Computed values

## C3H5NO2SZn [P2_12_12_1]
r2SCAN+rVV10 shifted to the HSE06 gap results
refractive index in the long-wavelength limit: 1.81
optical dielectric constant: 3.28
n at 589 nm: 1.84
birefringence in the long-wavelength limit: 0.053
589 nm birefringence: 0.056
Abbe number: 43

## CaCm2S4 [I-42d]
r²SCAN results
calculated E_g: 2.21 eV

## rubidium praseodymium actinium telluride (Rb3Pr2AcTe6) [C2/m]
r2SCAN+rVV10 shifted to the HSE06 gap results
refractive index in the long-wavelength limit: 2.42
optical dielectric constant: 5.85
n at 589 nm: 2.70
birefringence in the long-wavelength limit: 0.144
589 nm birefringence: 0.253
photon energy at which the direct absorption coefficient reaches 1 μm⁻¹: 2.69 eV

## LiWO3 [C2/m]
r2SCAN+U results
convex hull distance ΔE_hull: 58 meV atom⁻¹
theoretical density: 7.00 g/cm^3

## C11H19Cl2FeN2PS [P-1]
r2SCAN+rVV10 results
average volume per atom: 10.4 Å³/atom

## silver palladium scandium oxide (Ag3PdSc3O8) [C2/m]
r²SCAN results
G: 30.4 GPa
modulus of elasticity: 83.2 GPa
ν: 0.37
theoretical density: 5.40 g/cm^3
bulk modulus: 91.7 GPa
universal anisotropy factor A_U: 13

## LiCr(CO3)(SO4) [P21]
HSE results
calculated E_g^dir: 4.83 eV

## Rb2HPO4·2H2O [P2_1/c]
r²SCAN results
effective electron mass at 8° to the [10−1] direction: 0.47 m_0
m_e* perpendicular to that axis: 0.50 m_0

## inverse weberite MnVF5·2H2O
r2SCAN+U results
electron effective mass m_n* (density of states): 30 m_0
effective DOS N_c (T = 300 K): 4.2e+21 cm^-3
separation between the lowest conduction band and the next one of the same spin: 1.23 eV
effective hole mass: 7.5 m_0
hole DOS mass m_dh: 15 m_0
valence band effective density of states N_v at 300 K: 1.4e+21 cm^-3

## InSb4Te7 [P-3m1]
r2SCAN+rVV10 results
number of 5s electrons per indium atom in filled states: 1.4
E_F-referenced center of mass of the occupied In 5s partial DOS: -4.79 eV
number of 5p electrons per indium atom in filled states: 1.6
number of 5s electrons per antimony atom in filled states: 1.9
E_F-referenced center of mass of the occupied Sb 5s partial DOS: -9.17 eV
number of 5p electrons per antimony atom in filled states: 2.8

## intermetallic Cu6AlSn [Pmm2]
r²SCAN results
average QTAIM charge of Cu: -0.29 e
average QTAIM charge of Al: 1.46 e
average QTAIM charge of Sn: 0.29 e

## BaZn3 [R-3m]
r²SCAN results
elastic stiffness C11: 104 GPa
elastic stiffness C12: 27.8 GPa
elastic stiffness C13: 12.6 GPa
elastic stiffness C33: 81.8 GPa
elastic stiffness C44: 5.1 GPa
elastic stiffness C14: 2.9 GPa

## C12H10N4O6 [C2/c]
r2SCAN+rVV10 shifted to the HSE06 gap results
refractive index in the long-wavelength limit: 1.87
optical dielectric constant: 3.51
n at 589 nm: 1.98
birefringence in the long-wavelength limit: 0.452
589 nm birefringence: 0.529
Abbe number: 8.6

## CaPdZn2 [Cmcm]
r²SCAN results
interband contribution to ε_2 at 3 eV: 6.6
interband contribution to ε_2 at 5 eV: 3.1

## uranium zirconium sulfide (UZrS4) [C2/m]
r2SCAN+rVV10 results
average volume per atom: 25.2 Å³/atom

## bismuth magnesium oxide (Bi4MgO8) [P1]
r²SCAN results
effective electron mass at 12° to the [011] direction: 0.35 m_0
effective electron mass at 14° to the [1−11] direction: 1.3 m_0
m_e* at 14° from the (100) plane normal: 5.7 m_0

## dysprosium vanadium boride (DyVB4) [Pbam]
r²SCAN results
heat of formation: -0.79 eV per atom

## yttrium silver germanide (YAg2Ge2) [I4/mmm]
r²SCAN results
Re(ε) at 633 nm: -0.88
Im(ε) at 633 nm: 14

## Ba5P2OSe [Cmc2_1]
r2SCAN+rVV10 results
a-axis hole effective mass: 0.47 m_0
m_h* (∥ c): 0.84 m_0
m_h* along b: 1.5 m_0

## ZrTiRh2Bi2 [Pm]
r2SCAN shifted to the HSE06 gap results
calculated onset–gap separation (E_onset − E_gap): 0.43 eV
photon energy at which the direct absorption coefficient reaches 10 μm⁻¹: 1.86 eV
absorption coefficient at 589 nm from direct transitions: 24 per μm
ideal solar cell efficiency for a 0.5 μm thick absorber with direct absorption only: 21.2 %

## C12H12Cl2N2Pt [C2/c]
r2SCAN+rVV10 results
convex hull distance ΔE_hull: 192 meV atom⁻¹
cohesive energy per atom: 4.93 eV per atom
theoretical density: 2.50 g/cm^3
ΔH_f (incl. SOC): -0.143 eV per atom

## Zr2Pd3Au2 [C2/m]
r²SCAN results
average volume of zirconium atoms by Bader partitioning: 12.9 Å³
average volume of palladium atoms by Bader partitioning: 17.4 Å³
average volume of gold atoms by Bader partitioning: 21.0 Å³

## intermetallic BaPtGa3 [I4mm]
r²SCAN results
DOS at E_F: 0.46 per eV per atom

## chromium manganese silicide (Cr2MnSi) [Immm]
r²SCAN results
average interband ε₂ between 800 and 2500 nm: 24